First-principles data

Formula; Symmetry; Case; Theory; Remark; Result
4H-SiC; P6_3mc; Ru at the Si position, 4H polytype, hexagonal Si site, neutral charge state, defect concentration 1 × 10²⁰ cm⁻³, orientationally averaged; r2SCAN + T-matrix and Boltzmann transport; this method missed its lab check; "reduction of the lattice thermal conductivity at 300 K 59 %; added thermal resistivity at 300 K 3.4 m K/kW"
reaction Ru(chd)(CO)3* → Ru(chd)(CO)2* + CO* on Al-terminated RuAl(100); -; chd: 1,3-cyclohexadiene; r2SCAN+rVV10//rev-vdW-DF2; "this method puts whole depositions too far uphill; an adsorbed state has a lower form, perhaps behind a barrier"; reaction energy (each species adsorbed separately) -1.35 eV
HfZrO4; Pc; interstitial Mn, an ordered alloy, in the lowest form on its migration path; HSE06; "a rival form or path lies close; the supercell may bias an open shell's anisotropy; not checked against measurements"; "lowest principal value of the elastic dipole (positive if it expands the crystal) (charge +3, Fermi level at the valence band top) 13.8 eV; middle principal value of the elastic dipole (positive if it expands the crystal) (charge +3, Fermi level at the valence band top) 19.1 eV; highest principal value of the elastic dipole (positive if it expands the crystal) (charge +3, Fermi level at the valence band top) 37.4 eV"
chlorinated monoclinic HfO2(-111), with 9.2 Cl per nm²; -; reaction HfH2* + Cl* + H2(g) → HfH3* + HCl(g) at a top Hf atom (originally bonded to 4 O and 3 Cl), 1.31 nm² cell; r2SCAN+rVV10; "not checked against measurements; includes the strain of a crowded layer; may include a rearrangement of the surface"; reaction energy of the ligand's uptake 0.26 eV
amorphous In-Ga-Zn-O (In:Ga:Zn = 2:1:3); -; Zn atom (bonded to 4 O at 1.91 to 2.00 Å), defect-free quenched configuration #1; r2SCAN with semicore states; "such values missed their lab check; a learned potential made the glass"; quadrupole coupling C_Q of ⁶⁷Zn -9.8 MHz
polar orthorhombic (Pca21) HfO2 with Y on 3.12% of the cation sites and Nb on 3.12% of the cation sites; -; stress-free, one quasi-random Hf30YNbO64 cell; HSE06; not checked against measurements; "lattice constant a 5.251 Å; lattice constant b 5.039 Å; lattice constant c 5.067 Å"
a-Al2O3 slab with 7.2 surface OH per nm²; -; "isopropoxodimethylaluminium adsorbed on a full inhibitor layer of acetylacetone (enol) (bound by Hacac + OH* → C5H7O2* + H2O; 3.6 per nm²), 1.11 nm² periodic slab model"; transition-state theory on r2SCAN+rVV10; "not checked against measurements; one patch of a glass that a learned potential made; the slab has a lower form; with estimated vibrations"; "Arrhenius activation energy of molecular desorption (250 °C) 1.58 eV; log10 of the prefactor of molecular desorption in s⁻¹ (250 °C) 21.5; log10 of the rate constant of molecular desorption in s⁻¹ (150 °C) 2.6; log10 of the rate constant of molecular desorption in s⁻¹ (250 °C) 6.2; log10 of the rate constant of molecular desorption in s⁻¹ (350 °C) 8.7"
bare Mo(110); -; Si atom (bonded to 3 H, and to 3 Mo of the surface) of intact adsorbed Si2H6, coverage 0.89 per nm²; RPBE ΔSCF on r2SCAN+rVV10 geometries; "its lab check passed, but had no case like this; partly dissociated, with a bond stretched by over 18%; at best metastable, as a reacted form is lower"; core-level Si 2p3/2 binding energy (from the Fermi level, calibrated to one measured line) 99.89 eV